Simulation summary

At the r2SCAN level, VMgNaO4 in R-3, No. 148 shows a formation energy per atom of -2.66 eV atom⁻¹.